Simulation summary

With HSE, we obtain for Sn_Se in orthorhombic Sb2Se3 (Pnma) (Wyckoff position 4c, coordinated by 3 Sb at an average distance of 2.87 Å) a transition level (4+/0) above Ev of 0.64 eV and a transition level (4+/0) below Ec of 0.81 eV.
With PBEsol on r2SCAN+rVV10 geometries, we obtain for a short-circuited TiN(111)/Hf0.5Zr0.5O2(001)/TiN(111) capacitor with a polar Pca2_1 film and Ti-terminated electrodes (8 cation planes thick, ordered alloy, rock-salt TiN strained to fit the film, abrupt single-domain model, polarization counted from cubic fluorite, with Ta in place of the metal of the electrode's first plane at its top interface, at the top electrode) (remark: the same calculation in r2SCAN+rVV10 missed its lab check; includes any change in the interface's bonding) a ferroelectric modulation of the electron barrier height (polarisation away from minus towards the electrode) of -0.29 eV.
With r²SCAN, we obtain for vacancy-mediated Ti diffusion in Ni3Si (Pm-3m) (Ni-site substitutional–vacancy pair, vacancy also on the Ni site) (remark: not checked against measurements; an upper bound; activation energies built on it missed their lab check) a barrier to long-range 3D migration of 1.17 eV and a peak energy of the highest impurity–vacancy exchange step, measured from the most strongly bound impurity–vacancy pair of 0.40 eV.
With RPBE//rev-vdW-DF2, we obtain for CHCCHCO adsorbed on Rh(100) (remark: the same calculation in rev-vdW-DF2 missed its lab check on binding energies) a ΔG_ads (harmonic approximation, 200 °C, 10 Pa) of -1.65 eV, a ΔG_ads (harmonic approximation, 300 °C, 10 Pa) of -1.34 eV and a ΔG_ads (harmonic approximation, 400 °C, 10 Pa) of -1.04 eV.
With HSE, we obtain for the (Mg_Al + Si_Al) complex in alpha-Al2O3 (R-3c) (spin-1/2 center with charge +1 and roughly C1 symmetry) a summed spin population Σρ(Al) of -0.02 electrons, a summed spin population Σρ(Mg) of 0.00 electrons, a summed spin population Σρ(O) of 1.02 electrons and a summed spin population Σρ(Si) of 0.00 electrons.
With binary-encounter-Bethe (BEB) theory on Hartree-Fock orbitals with an ωB97M-V threshold, we obtain for gaseous Zr(OMe)4(SMe2) (name: (dimethyl sulfide)tetramethoxozirconium) (remark: not checked against measurements) a total electron ionization (EI) cross-section maximum of 30.3 Å² and an electron energy at the ionization cross section maximum of 81 eV.
Calculations on Ta on Hf's site next to a vacancy of O in HfZrO4 (Pc) (polar orthorhombic phase, Hf and Zr in alternate (001) planes, charge -2, spin 1/2, on the O site with 1 Hf and 2 Zr at a mean 2.11 Å, about C1 symmetry, nucleus: O with 1 Hf at 2.05 Å, 1 Ta at 2.12 Å and 1 Zr at 2.15 Å, 2.12 Å from the atom with the most spin) with r2SCAN on HSE06 geometries (remark: the sign means little, as η is near 1) yield an e²qQ/h for ¹⁷O of -1.94 MHz.
With r2SCAN with half a core hole, we obtain for an O atom (of a hydroxyl; neighbours Zn at 2.06 Å (which has 4 O), Zn at 2.21 Å (4 O), Zn at 2.30 Å (5 O); H at 0.973 Å; 0.97 Å from the defect) at interstitial H (charge +1; as a hydroxyl; nearest metals Zn at 2.5 Å, Zn at 2.5 Å, Zn at 2.7 Å, Zn at 2.9 Å and Zn at 3.2 Å) in a-Ga-Zn-O (cation ratio Ga:Zn = 1:2) (spectral broadening 1 eV, measured ZnO peak used as the energy calibration standard) (remark: not checked against measurements; a learned potential made the glass; includes a lasting rearrangement of the glass) an O K-edge absorption intensity at the top of peak 1 of 3 (as a cross section) of 1.16 Mb, an O K-edge XANES peak height (absolute cross section, 2nd of 3 peaks) of 1.38 Mb and an O K-edge XANES intensity at the top of peak 3 of 3 (as a cross section) of 0.90 Mb.